Simulation summary

compound, symmetry, system, functional, remark, result
pristine C54 TiSi2(001), -, "surface Ti atom (bonded to 8 Si, and to O of the adsorbate; level with the adsorbate-free surface's top heavy atom; one of 2 alike) beside intact adsorbed acetic acid, adsorbed at an areal density of 0.64/nm²", r2SCAN ΔSCF on r2SCAN+rVV10 geometries, "its lab check passed, but had no case like this; the thin slab distorts; the surface is metastable, as it has a lower form", Ti 2p3/2 chemical shift referenced to the substrate's own Ti 2p3/2 line 0.54 eV; initial-state part of BE(Ti 2p3/2) − BE(substrate Ti 2p3/2) 0.89 eV; Ti 2p3/2 final-state shift vs. the substrate line -0.35 eV
unpassivated silicon (100) in the p(2×2) tilted-dimer structure, -, "In atom (in CH3In; bonded to C, and to 2 Si of the surface) of reacted InMe3 (split into CH3In (on Si) and 2 × CH3 (on Si)), adsorbed at an areal density of 0.85/nm²", r2SCAN ΔSCF on r2SCAN+rVV10 geometries, "its lab check passed, but had no case like this; its calibration, in a metal, may not carry over; other products may be lower", In 3d5/2 core-electron binding energy (CEBE) from the adsorbate-free substrate's vacuum level on a scale anchored to one measured line 449.43 eV
bare β-Ga2O3(010), -, "reaction Ga(OCH3)* + CH3OH(g) → Ga(OCH3)2* + H* (on O) at a top Ga atom (originally bonded to 3 O), 1.37 nm² cell", HSE06-D3(BJ)//r2SCAN+rVV10, "not checked against measurements; the surface is metastable, as it has a lower form", reaction energy of ligand uptake -2.69 eV
MgO, Fm-3m, "interstitial H, in its lowest form at each charge", DD-r2SCAN, not checked against measurements, "(1+/1-) level relative to the valence band maximum 6.05 eV; pressure dependence of the (+1/-1) level above E_V, d(E_T − E_V)/dP 20 meV/GPa; pressure coefficient of the (+1/-1) transition level relative to the conduction band, as depth below the CBM 44 meV/GPa"
Co monomer on Cu(100) with a quarter of the first-layer atoms replaced by Mn, -, -, r2SCAN+rVV10, this method missed its lab check on metal adatoms; the added element's arrangement is assumed, adsorption energy relative to the free atom (negative = bound) -3.431 eV
"thermal ALD of RuSi on Ru/Si-terminated CsCl-type RuSi(110) from Ru3(CO)12, then SiH4", -, "doses: 10 Pa for 2 s then 100 Pa for 10 s, with 5 s purges", a mean-field microkinetic model on r2SCAN+rVV10//rev-vdW-DF2 (worse than guessing on published processes), "this model missed its lab check; growth from the precursor alone may be false; the model has no sink for the precursor's carbon, so any that stays limits growth; unlimited, CVD-like growth from an endless supply of gas, off the film's composition, with solid C favoured", net number of Ru atoms deposited per unit area per cycle at 200 °C 110 atoms/nm²; net number of Si atoms deposited per unit area per cycle at 200 °C 160 atoms/nm²; net number of Ru atoms deposited per unit area per cycle at 300 °C 17000 atoms/nm²; net number of Si atoms deposited per unit area per cycle at 300 °C 25000 atoms/nm²; net number of Ru atoms deposited per unit area per cycle at 400 °C 220000 atoms/nm²; net number of Si atoms deposited per unit area per cycle at 400 °C 330000 atoms/nm²
amorphous TiO2 surface with an OH density of 4.1 nm⁻², -, "reaction O-H* + TiCl4 → O-TiCl3* + HCl at a full inhibitor layer of bis(dimethylamino)dimethylsilane (bound by SiMe2(NMe2)2 + H* → SiC4H12N* + C2H7N; 2.0 per nm²), 1.46 nm² of surface per supercell", optB88-vdW//r2SCAN+rVV10, "not checked against measurements; from a constrained structure, not a true saddle; one patch of a glass that a learned potential made; the products lie above the transition state", "transition-state energy relative to the separated reactants -0.37 eV; shift of the transition-state energy by the inhibitor, inhibited less uninhibited surface, each at its best site 0.62 eV"
SiH4 adsorbed on α-cristobalite SiO2(101) with 4.9 NH2 per nm², -, "coverage 0.61 per nm², intact", ωB97M-V//r2SCAN+rVV10, "not checked against measurements; the surface is metastable, as it has a lower form", E_ad (negative values indicate attraction to the surface) -0.25 eV
ion-pair production in the gas phase (e + AuI2 → AuI⁺ + I⁻ + e), -, -, CCSD(T)//ωB97X-D3(BJ), not checked against measurements, "E_th (thermochemical, 0 K) 7.87 eV"
interstitial O in amorphous InGaZnO4 (cooled at 270 K/ps), -, "at a site where it rests at charge 0 as a peroxide ion, with O bonded to In at 2.17 Å, In at 2.23 Å, In at 2.24 Å, and O bonded to Ga at 1.90 Å, In at 2.25 Å", HSE06 (relaxed in HSE06), "a learned potential made the glass; not checked against measurements, and a related check on crystals missed; one site in one model", (0/2-) level relative to the valence band maximum 1.37 eV
gas-phase dissociation Hf(tBu)(OMe)3 → Hf(tBu)(OMe)2 + OCH3, -, -, PBE0-D3(BJ)//ωB97X-D3(BJ), not checked against measurements, bond dissociation energy (BDE) at 0 K 5.14 eV
zinc-blende InSb, "F-43m, No. 216", As incorporated on the In sublattice, r2SCAN+rVV10 with HSE06 band edges, "an unsure finite-size correction; a lower state may be missing; spin-orbit coupling matters here, and is left out; this method missed its lab check", (1+/0) level relative to the valence band maximum 0.34 eV; (1+/0) level's depth below the conduction band minimum 0.02 eV
free pair of neutral argon and ruthenium atoms, -, "lowest electronic state found, classical scattering, repulsive part of the potential, vs. center-of-mass energy", scalar-relativistic LDA, not checked against measurements, diffusion cross-section Q⁽¹⁾ at E = 100 eV 3.81 Å²; diffusion cross-section Q⁽¹⁾ at E = 300 eV 2.37 Å²; diffusion cross-section Q⁽¹⁾ at E = 1000 eV 1.27 Å²; diffusion cross-section Q⁽¹⁾ at E = 3000 eV 0.618 Å²
a free-standing (011) film of 16 cation layers cut from polar orthorhombic (Pca21) ZrO2, -, "polar axis c, bare, faces named by its polarization as cut", r2SCAN+rVV10, "not checked against measurements; the film left that phase as it relaxed, and what it became depends on the search", cation layer 13–14 spacing (numbering from the +P face) 1.310 Å; cation layer 14–15 spacing (numbering from the +P face) 2.493 Å; cation layer 15–16 spacing (numbering from the +P face) 1.140 Å
hydroxyl-covered (0001) face of alpha-Al2O3 with 15.3 bridged OH groups/nm², -, "band of the O-H stretch of hydrogen-bonded OH bonded to two Al (2 modes per cell) at the reacting site before the step O-H* + MoCl5 → O-MoCl4* + HCl, computational cell 1.4 nm² in area", r2SCAN+rVV10, such values missed their lab check in r2SCAN+rVV10, intensity-weighted average harmonic wavenumber 3581 cm^-1; ν̃_harm with H replaced by ²H 2607 cm^-1
wurtzite AlN, "P63mc, No. 186", "H interstitial adjacent to Mg incorporated on the Al sublattice, ground-state structure at each charge state q", DD-r2SCAN, not checked against measurements, "(1+/0) level relative to the valence band maximum 0.59 eV; pressure dependence of the (+1/0) level above E_V, d(E_T − E_V)/dP -5 meV/GPa; pressure coefficient of the (+1/0) transition level relative to the conduction band, as depth below the CBM 49 meV/GPa"